Simulation summary

Zn₃Co₄ in #139 by DFT-r2SCAN (remark: metallic, and in good metals electrons carry most of the heat) => Pugh's ratio B/G 2.61, longitudinal sound velocity 5.13 km s⁻¹, shear-wave speed cs 2.58 km s⁻¹, average sound velocity 2.89 km s⁻¹, characteristic Debye temperature Θ 378 K, κL,min 1.1 W/mK